Computed values

According to LAK on r2SCAN geometries, an O atom (bonded to 1 In, 1 Ga and 1 Zn; 2.93 Å from the defect) at an O vacancy (charge +2; the missing O was bonded to 2 In, 1 Ga and 1 Zn; nearest metals Zn at 2.5 Å, In at 2.5 Å, Ga at 2.7 Å, In at 2.8 Å and Zn at 3.1 Å) in InGaZnO4 (amorphous) (remark: such values missed their lab check; a learned potential made the glass) has a quadrupole coupling C_Q of ¹⁷O of 5.44 MHz.